With r2SCAN+U, we obtain for Mn1 O8 S2 (R3, no. 146) an electron density of states mass of 4.5 m_e, an effective density of conduction states at 300 K of 2.4e+20 per cm³, a distance to the next conduction band of its spin of 0.00 eV, a distance to the conduction bottom of the other spin of 1.76 eV, a hole mass of 29 m_e and a hole density of states mass of 16 m_e.
With r2SCAN+rVV10, we obtain for I8 K2 Sr3 (C2/m, no. 12) an electron density of states mass of 0.59 m_e, an effective density of conduction states at 300 K of 1.1e+19 per cm³, a distance to the next conduction band of 0.10 eV, a hole mass of 7.4 m_e, a hole density of states mass of 12 m_e and an effective density of valence states at 300 K of 9.8e+20 per cm³.
Calculations on Rb4PbO4 (P-1) with DFT (r2SCAN) yield an electron density of states mass of 0.52 m_e, an effective density of conduction states at 300 K of 9.5e+18 per cm³, a distance to the next conduction band of 0.98 eV, a hole mass of 10 m_e, a hole density of states mass of 7.7 m_e and an effective density of valence states at 300 K of 5.3e+20 per cm³.
With DFT (r2SCAN), we obtain for Ag1 Lu1 S2 (I4_1/amd, no. 141) an electron density of states mass of 0.29 m_e, an effective density of conduction states at 300 K of 4e+18 per cm³, a distance to the next conduction band of 0.34 eV, a hole mass of 0.56 m_e, a hole density of states mass of 1.7 m_e and an effective density of valence states at 300 K of 5.8e+19 per cm³.
With r2SCAN+rVV10, we obtain for C2H3N (Cmc2_1, no. 36) an electron density of states mass of 1.3 m_e, an effective density of conduction states at 300 K of 3.8e+19 per cm³, a distance to the next conduction band of 0.61 eV, a hole mass of 2.3 m_e, a hole density of states mass of 3.5 m_e and an effective density of valence states at 300 K of 1.6e+20 per cm³.
With DFT (r2SCAN), we obtain for Ca2MgNpN4 (I4/mmm) an electron density of states mass of 9.2 m_e, an effective density of conduction states at 300 K of 7e+20 per cm³, a distance to the next conduction band of its spin of 0.00 eV, a hole density of states mass of 37 m_e, an effective density of valence states at 300 K of 5.6e+21 per cm³ and a distance to the next valence band of its spin of 0.20 eV.
Calculations on Sr6 Te5 (C2/m, no. 12) with r2SCAN+rVV10 yield an electron density of states mass of 1.2 m_e, an effective density of conduction states at 300 K of 3.3e+19 per cm³, a distance to the next conduction band of 0.36 eV, a hole mass of 3.2 m_e, a hole density of states mass of 6.6 m_e and an effective density of valence states at 300 K of 4.2e+20 per cm³.
Calculations on Al2 Ge1 La2 S8 (Cmc2_1, no. 36) with DFT (r2SCAN) yield an electron density of states mass of 1.3 m_e, an effective density of conduction states at 300 K of 3.5e+19 per cm³, a distance to the next conduction band of 0.44 eV, a hole mass of 1.7 m_e, a hole density of states mass of 3.0 m_e and an effective density of valence states at 300 K of 1.3e+20 per cm³.